When As3GaIn3Sb (space group No. 38) is calculated with PET-OMat-S (machine-learned potential), the Debye temperature from elastic constants is 235.1 K.